Calculated properties

| Formula | Symmetry | System | Theory | Remark | Result |
|---|---|---|---|---|---|
| Ta_Si defect 3.8 Å beneath the Co/Si-terminated (110) surface of CoSi2 | - | - | rev-vdW-DF2 | - | perpendicular height of tantalum measured from the outermost atoms of the clean surface -3.70 Å; off-centre displacement of the tantalum atom 0.10 Å; shortest Ta–Co distance 2.38 Å; shortest Ta–Si distance 2.71 Å; QTAIM charge of Ta 1.18 e; Δr_max (host atoms) 0.17 Å |
| antipolar orthorhombic (Pbca) Hf0.5Zr0.5O2 co-doped with 6.25 cat.% Sr and 12.5 cat.% Ta | - | fully relaxed, single Hf13Zr13Ta4Sr2O64 SQS | PBEsol | not checked against measurements | calculated band-gap energy (counting any defect levels) 3.1 eV |
| a-InGaZnO4 (cooling rate 270 K/ps) | - | Ga atom (bonded to 5 O; 3.99 Å from the defect) at an O vacancy with one H 2.1 Å away (charge -1; as H on metal; the missing O was bonded to 1 Ga and 3 Zn; the metals nearest to the vacant site are Ga at 1.7 Å, Zn at 1.8 Å, Zn at 2.0 Å, Zn at 2.6 Å and Zn at 2.7 Å) | r2SCAN | not checked against measurements; a learned potential made the glass; it may ionize in a larger cell; metals trap two of the electrons, and in HSE06 such forms are almost never as stable as charge +1; includes a lasting rearrangement of the glass; without the cell's charged background, about 0.2 eV higher per unit of positive charge; with the core hole its sign may differ | initial-state Ga 1s core-level binding energy shift relative to the Ga average in the defect-free film -0.32 eV; initial-state ΔBE(Ga 1s) vs. the same atom without the defect 0.11 eV |
| Si(110) with a full monolayer of atomic H in atop positions | - | ordered monolayer of the alkene C14H28 (Si-H* + R-CH=CH2 → Si-CH2CH2R*, R = dodecyl), 4.79 molecules/nm², 2 per cell | optB88-vdW on rev-vdW-DF2 geometries | not checked against measurements | ΔE_rxn per molecule (vs uncoated surface + gas, negative if favourable) -2.70 eV |
| vapor-phase conversion of InH2F and AlH3 into InH3 and AlH2F by exchange of ligands | - | - | ωB97X-D3(BJ) | - | newly formed In–H bond distance in product 1 1.72 Å; MBO of the newly formed In–H bond in product 1 0.96; Hirshfeld charge of In in the first product 0.45 e; d(Al–F) of the new bond in the second product 1.66 Å; Mayer bond order of the second product's new aluminum–fluorine bond 1.08; charge on the aluminum centre in the second product by Hirshfeld partitioning 0.61 e |
| Cu | Fm-3m, #225 | interstitial C paired with V substituting for Cu, 108-site supercell, pair separation 3.06 Å, 3 common host neighbors, C coordinated by 6 Cu | r2SCAN | - | relaxation volume difference ΔΩ_rel (pair minus sum of isolated defects) -0.2 Å³; max. displacement of a matrix atom 0.16 Å; partial charge on vanadium from Bader analysis 1.03 e; minimum V-Cu distance 2.55 Å; V off-site displacement 0.03 Å; partial charge on carbon from Bader analysis -0.94 e |
| InGaZnO4 (R3m) with La on 11.1% of the Zn sites (1.4×10²¹ cm⁻³) | - | crystal with Ga and Zn in separate layers, periodic array of neutral dopants, at the undoped r2SCAN lattice, no spin-orbit coupling | HSE06 on r2SCAN geometries | not checked against measurements | free electrons per dopant 1; calculated intrinsic band gap of the host material 2.995 eV |
| reaction Ir(EtCp)(chd)* → Ir(EtCp)* + chd* on Ir(211) precovered with 7.7 CO per nm² | - | 1.82 nm² cell, chd: 1,3-cyclohexadiene | RPBE//rev-vdW-DF2 | an adsorbate's ring lies on the surface, and has nearly left its metal; the barrier may be far too high, as the path may not begin at the reactant's lowest pose; the saddle has no imaginary mode on a rigid slab; the reactant is unbound in this method, so this means little | energy barrier for the surface reaction from the adsorbed initial state 0.90 eV |
| MgCp2 adsorbed on hydroxylated α-Al2O3(0001), with 15.3 bridging OH per nm² | - | molecular adsorbate, areal density 0.73 nm⁻² | rev-vdW-DF2//r2SCAN+rVV10 | not checked against measurements; partly dissociated, with a bond stretched by over 18% | energy of adsorption, negative when adsorption is favorable -1.12 eV |
| the reaction SiH2I2* → SiH2I* + I* on Si-terminated C54-TiSi2(111) precovered with 5.9 I per nm² | - | 1.36 nm² cell | optB88-vdW//rev-vdW-DF2 | the same calculation in rev-vdW-DF2 missed its lab check on clean surfaces' barriers; the surface itself rearranges; the layer has a lower arrangement that the search missed | activation energy of the reverse reaction from the separately adsorbed products 1.34 eV |
| HfO4Zr | Pc, #7 | Si_Hf–W_Hf center, polar orthorhombic phase, Hf and Zr in alternate (001) planes, charge 0, spin 1, about C1 symmetry, nucleus: W with 7 O at 1.97 to 2.37 Å, part of the defect and with the most spin | PBEsol on HSE06 geometries | transition-metal guests' couplings missed their lab check; the orbital term is left out, and may be large; the isotropic part lacks core polarization | anisotropic ¹⁸³W hyperfine coupling constant b (A∥ = a + 2b) 9.79 MHz |
| amorphous In-Zn-O with In:Zn = 1:1 | - | O atom (bonded to 1 In and 3 Zn at 1.90 to 2.13 Å), melt-quench model no. 7, without defects | LAK on r2SCAN geometries | such values missed their lab check; a learned potential made the glass; the sign means little, as η is near 1 | ¹⁷O quadrupole coupling constant (C_Q) 0.97 MHz |
| thermal-mode ALD Mo on Mo(111) (precursor: MoO2Br2, co-reactant: Al(CH3)3) | - | doses: 10 Pa for 2 s then 100 Pa for 10 s, with 5 s purges | a mean-field microkinetic model on RPBE//rev-vdW-DF2 (worse than guessing on published processes) | this model missed its lab check; a real surface may go on oxidising; saturation is unsure, as dense layers rebuild the surface; no growth of Mo, with solid C favoured; that may be false, as this functional puts deposition too far uphill | net GPC (Mo, 100 °C) 0.00 atoms/nm² |
| amorphous oxide with a metal composition of In:Ga:Zn = 1:3:6 | - | O atom (bonded to 4 Zn; 3.22 Å from the defect) at interstitial H (charge +1; as a hydroxyl; nearest metals Zn at 2.3 Å, Zn at 2.4 Å, Ga at 2.5 Å, Zn at 2.6 Å and Ga at 2.7 Å) | HSE06 on r2SCAN geometries | such values missed their lab check; a learned potential made the glass | ¹⁷O quadrupole coupling constant (C_Q) -3.06 MHz |
| bare wurtzite ZnO(10-10) surface | - | surface Zn atom (bonded to 3 O, and to O of the adsorbate; level with the adsorbate-free surface's top heavy atom) beside the adsorbed product of the step AlMe2(OiPr) → AlMe(OiPr)* + Me*, adsorbed at a surface density of 0.75 × 10¹⁴ per cm² | r2SCAN on r2SCAN+rVV10 geometries | the product may have lower forms | Q_Bader of Zn (ground state) 1.29 e; QTAIM charge of Zn in the presence of the core hole, including the hole's charge 1.87 e |
| ligand-exchange intermediate for ScBr3(g) + Al(C2H5)3(g) → Sc(C2H5)Br2(g) + Al(C2H5)2Br(g) | - | singlet state, old and new bonds both present | PW6B95-D3(BJ)//ωB97X-D3(BJ) | not checked against measurements | enthalpy at 298 K with respect to the infinitely separated reactants -157.2 kJ mol⁻¹ |